First-principles data

r2SCAN molecular dynamics predicts that the recoil ejection of GeBr from the surface of Br-modified Ge(100) (6.3 Br atoms/nm² added to the clean p(2×2) buckled-dimer surface) (GeBr group with 3 Ge–Ge bonds to the solid and its Ge at 2.18 Å below the outermost atom, launched as a whole with 7.012 eV along the outward normal, 1.28 nm² surface cell, T = 0 K, single trajectory) has a vertical displacement of GeBr at 17.18 fs of 0.500 Å, a vertical displacement of GeBr at 39.28 fs of 1.08 Å, a vertical displacement of GeBr at 60.11 fs of 1.53 Å, a vertical displacement of GeBr at 88.26 fs of 2.06 Å, a vertical displacement of GeBr at 118.31 fs of 2.55 Å and a vertical displacement of GeBr at 154.31 fs of 3.06 Å.